We ran DD-r²SCAN on a Sc_Hf center in monoclinic hafnium oxide (net spin 1 μB at charge 0 and 0 μB at charge -1) (remark: the same atoms are lower as another defect) and found that its (0/−) CTL above the VBM is 1.07 eV and its (0/−) CTL below the CBM is 5.51 eV.